Calculated properties

Task: estimate the r²SCAN+rVV10 result for the ligand transfer F* + In(CH3)3 → CH3* + InF(CH3)2, which hands CH3 to a top Mg atom (originally bonded to 5 F) on MgF2 (110) surface (cell area 1.58 nm²) (remark: the ligand ends on another atom).
Answer: C-Mg distance in the product between the atoms that were meant to bond 3.82 Å